hexagonal InNi$_{4}$Sb (P$\bar{6}$m2), (11$\bar{2}$0)-oriented surface, 6.4-Å-thick slab by PET-OMat-S (machine-learned potential) => surface energy 1.02 J/m2
3R graphite (carbon), neutral C self-interstitial (C$_{i}$), 32-atom supercell, elemental reference states by SCC-DFTB+LJ (tight binding) (remark: doubtful: it includes the strain energy of another functional's geometry) => defect formation energy 8.28 eV
FeRu, (110)-oriented film, around 8 Å in thickness by LDA => computed band gap 0.00 eV
InTe (P-6m2) by PBE+D3(BJ) (remark: doubtful: the gap is so narrow that the bands may be inverted) => mean electron mass 0.05 m_e; vs expt.: InTe (tetragonal, I4/mcm): electron mass 0.09 m_e
trigonal W$_{3}$NbS$_{2}$Se$_{6}$ (P3m1), neutral W vacancy (VW) (site 1 of 3), 36-atom supercell, elemental reference states by r²SCAN+D3(BJ) => defect formation energy 5.20 eV
SnSi5 (Imm2), (010) surface, 17.8 Å film, hydrogen-capped by LDA (remark: doubtful: it includes the strain energy of another functional's geometry) => surface energy relative to the bulk and H2 molecules 0.063 J/m²
tetragonal NbTaC$_{2}$ (P4/mmm), (110)-oriented surface, 8.9-Å-thick slab by LDA (remark: doubtful: it includes the strain energy of another functional's geometry) => surface energy 2.02 J/m2
Ni3Sn (P63/mmc), neutral Sn vacancy, 24-atom cell, Ni-rich by PET-OMat-S (machine-learned potential) => defect formation energy 2.42 eV
tetragonal Ti$_{2}$PbCaO$_{6}$ (P4/mmm) by SevenNet-l3i5 (machine-learned potential) => volume 12.1 Å³/atom
germanium, (111)-oriented surface, 6.7 Å slab, dangling bonds saturated with H by PBE => ionization energy 4.65 eV
rhombohedral ZrSiC$_{2}$ (R3m), neutral C-on-Si antisite defect (CSi), periodic cell with 28 atoms by LAK => computed widest gap near the Fermi level 1.257 eV, computed gap between filled and empty levels 1.257 eV
monoclinic BaPI (Cc), (010)-oriented surface, 12.7-Å-thick slab by r2SCAN (remark: doubtful: the cells may differ in a second way, such as a distortion that only some of them made, so their differences needn't come from the stated change) => electron affinity 3.82 eV